We ran PBEsol on HSE06 geometries on Zn on B's site in BN [F-43m] (charge +1, spin 1, about C3v symmetry) and found that its N↑ − N↓ summed over all B atoms is 0.09 electrons, its N↑ − N↓ summed over all N atoms is 1.78 electrons and its N↑ − N↓ summed over all Zn atoms is 0.13 electrons.

We ran HSE06 on a substitutional boron impurity at the silicon site next to a substitutional fluorine impurity at the carbon site (B(Si)–F(C)) in 4H-CSi (4H, charge state +1, S = 1/2, hexagonal Si and quasi-cubic C sites, approximately C1 symmetry) (remark: this charge is never the stable one) and found that its N↑ − N↓ summed over all B atoms is 0.05 electrons, its N↑ − N↓ summed over all C atoms is 0.18 electrons, its N↑ − N↓ summed over all F atoms is 0.11 electrons and its N↑ − N↓ summed over all Si atoms is 0.67 electrons.